Computed values

formula & system & functional & Bader net atomic charge of the reacting W at the saddle point [e] & Bader net atomic charge of the reacting Si at the saddle point [e] & Bader net atomic charge of the reacting O at the saddle point [e] \\
\hline
W(110) (clean surface) & reaction Si(nPr)(OMe)3 → Si(nPr)(OMe)2* + OMe* (Si(nPr)(OMe)3 = trimethoxy(propyl)silane), 1.13 nm² of surface per supercell & r²SCAN+rVV10 & 0.21 & 2.02 & -1.22 \\